First-principles data

| formula | space group | case | theory | Bader charge of the S atom (defect charge 0) [e] |
|---|---|---|---|---|
| BiSbTe3 | P2/m | S on Te's site, an ordered alloy, on the 2n site with 1 Sb + 2 Bi neighbours at a mean 3.04 Å | r2SCAN+rVV10 | -0.83 |